Simulation summary

r2SCAN run on sinoite (disilicon dinitride oxide), potassium interstitial (remark: may be far off, from a poor partition) finished: net atomic charge of K from Bader analysis, defect charge state +1 = 0.79 e
B3LYP-D4/C-PCM with no outer waters run on uncharged aqueous species [Zr(C4H3O6)(OH)(H2O)3], pentagonal bipyramidal, singlet, ligand bound by 1 alcohol O and 2 carboxyl O, protonated at alcohol O; ligand, in any protonation state: L-tartrate finished: maximum harmonic vibrational wavenumber = 3888 cm-1
scalar-relativistic r2SCAN run on pair of neutral Be and Pd atoms in vacuum, energetically lowest electronic state obtained finished: E_HOMO at R = 1.5 Å = -5.55 eV, E_HOMO at R = 1.6 Å = -5.46 eV
RPBE on r2SCAN+rVV10 geometries run on Ni adatom on free-standing h-BN monolayer containing a four-atom nanopore (one N and its three nearest neighbours) with O in place of its 6 rim atoms (remark: the same calculation in r2SCAN+rVV10 missed its lab check) finished: Eb at the lowest-energy site, relative to the free atom (positive = bound) = -0.04 eV, ETS − E_free atom for penetration through the sheet = 0.66 eV, energy of the most strongly bound site measured from the adatom state on the pristine sheet = 0.47 eV, ETS for penetration vs. adatom on the pristine sheet = 1.09 eV
PBE0-D3(BJ)//ωB97X-D3(BJ) run on gas-phase dissociative electron attachment e⁻ + SnMe3(SiMe3) → SnMe2(SiMe3) + CH3⁻ (remark: not checked against measurements) finished: thermochemical threshold at 0 K = 2.86 eV
HSE06-D3(BJ)//r2SCAN+rVV10 run on α-cristobalite SiO2(101) with 4.9 single silanols per nm², reaction O-Ru(EtCp)* + O3 → O-Ru(EtCpO3)* (oxidant's insertion; following O-H* + Ru(EtCp)(dmpd) → O-Ru(EtCp)* + Hdmpd; the grafted Ru is bonded to one O and one OH of the surface; dmpd = 2,4-dimethylpentadienyl), 1.63 nm² cell (remark: not checked against measurements; its electronic state is in doubt; the surface has already gained unpaired spins) finished: adsorption energy of the reactant before it reacts (negative values mean binding) = -1.03 eV
r2SCAN run on NiAl (nickel monoaluminide) (space group No. 221), indium diffusion by exchange with a vacancy, replacing aluminum, with an aluminum-site vacancy as its partner finished: Bader charge of In in the lowest-energy configuration = 0.27 e, In magnetic moment in the lowest-energy configuration = 0.0 Bohr magnetons, relaxation volume Ω_rel of the lowest-energy state = 0.0 Å³, d_min(In-Ni) in the lowest-energy configuration = 2.53 Å, d_min(In-Al) in the lowest-energy configuration = 2.81 Å
RPBE//r2SCAN+rVV10 run on δ-ZnCl2 (100) slab, reaction Zn* + 2 Cl* + TMEDA(g) → Zn vacancy + ZnCl2(TMEDA)(g) (TMEDA = tetramethylethylenediamine) at a top Zn atom (originally bonded to 4 Cl), simulation cell with a 1.82 nm² cross-section parallel to the surface (remark: not checked against measurements) finished: overall reaction energy per removed atom = 0.15 eV